Calculated properties

compound  symmetry  system  theory  computed band gap [eV]  experiment
fluorite-type SrCl2  -  -1.6% uniaxial strain along [110]  SG4  5.32  unstrained SrCl2 (Fm-3m): band gap 7.5 eV
Mg3ZnO4  P4/nmm  -  hybrid DFT (HSE06)  4.43  -
ordered InAs0.4Sb0.6  R3m, No. 160  +0.75% biaxial strain in the (11-20) plane  r²SCAN+D4  0.00  unstrained InAs0.4Sb0.6 (alloy, F-43m): optical gap 0.1 eV (298 K, approximate composition of gap minimum; may be raised by Moss-Burstein shift, optical absorption)
Ta3V2W  Cmmm, No. 65  on the lattice of Ta3Nb2W  hybrid DFT (HSE06)  0.00  -
GeZr2TiO8  Cmm2, No. 35  -  evGW0@r²SCAN  4.26  -
Cs2NaRhF6  Fm-3m, No. 225  +3% biaxial strain in the (001) plane  hybrid DFT (HSE06)  4.36  -
ordered Cu2ZnSiSe2.5S1.5  P1, No. 1  +6.75% shear strain between [001] and [100]  hybrid DFT (HSE06)  2.05  -
Hf2TiAl  P4/mmm, No. 123  -  WC  0.00  -
CdCo2P2  I4/mmm, No. 139  -0.75% biaxial strain in the (100) plane  r²SCAN+SOC  0.00  -
ordered Mg0.375Hg0.125Zn0.5Se  P3m1, No. 156  -  LDA+U  0.48  -
RbIrS2  R3m, No. 160  -  DD-r²SCANH  2.26  -
ordered Cd0.2Mg0.8S0.4Se0.6  R3m, No. 160  -  hybrid DFT (HSE06)  3.15  -
Pd2AgZn  Fm-3m, No. 225  at 16 GPa  hybrid DFT (HSE06)  0.00  -
CsLiSe  P4/nmm, No. 129  -  GW (G0W0@PBE)  3.87  -
Sn2PtS4Se2  C2/m, No. 12  -  HSE06+D3(BJ)  0.82  -
VMo2CrO6  R3, No. 146  -  hybrid DFT (HSE06)  0.00  -
Ca2PdCuP2  P-6m2  -  HSEsol+SOC  0.00  -
BeHgZnS3  Imm2, No. 44  -  hybrid DFT (HSE06)  2.37  -
CdO  I4/m, No. 87  -  DD-r²SCANH  2.16  CdO (phase not stated): band gap 0.84 eV (100 K, indirect, thermoreflectance)
Sc3P2Se  Immm, No. 71  on the lattice of Sc3As2Se  r²SCAN+SOC  0.00  -
zinc-blende CdS  -  +1% uniaxial strain along [110]  SOGGA11-X  3.84  unstrained CdS (sphalerite, F-43m): band gap 2.4 eV
ordered KCuSe0.25S0.75  Imm2, No. 44  -2.4% biaxial strain in the (010) plane  DD-RSH-CAM  1.97  -
Ca2ZnNSb  P4/mmm  -  HSE12  0.00  -
Pd4Zn2InSn  P4/mmm, No. 123  -  hybrid DFT (HSE06)  0.00  -
ordered Ga0.25Al0.75As  Amm2, No. 38  -  vdW-DF3-opt1  0.97  Ga0.25Al0.75As (alloy, F-43m): band gap 2.0 eV (300 K, indirect, Schottky barrier photoresponse)
Na2CdCl4  Cmmm  -  DD-RSH-CAM  7.60  -
Ti3RuAl2  P4/mmm, No. 123  -  DFT (r2SCAN)  0.00  -
SmYO2Br2  Imma, No. 74  -  HSE06+D3(BJ)  3.16  -
In2GaTeSe2  P3m1, No. 156  -0.8% uniaxial strain along [11-20]  HISS  1.01  -
Ba2Sr3Pt  C2/m, No. 12  -  WC  0.00  -
Al2SnGeSe3S  Cm  -  hybrid DFT (HSE06)  0.00  -
SiTe2  I-42d  -1.6% uniaxial strain along [001]  hybrid DFT (HSE06)  1.74  -